crystal & symmetry & case & functional & calculated band gap [eV] \\
\hline
LiSePS & #6 & - & DFT-PBEsol & 0.00 \\
RhNiCs2S4 & #10 & 1/1 superlattice & PBEsol+DMFT & 0.00 \\
AuAgTi2 & #25 & 3/3 superlattice & DFT (LDA) & 0.00 \\
HfTiPd2Ni2Al2 & Pmn21 & 2 + 2 superlattice & DFT-r2SCAN & 0.00 \\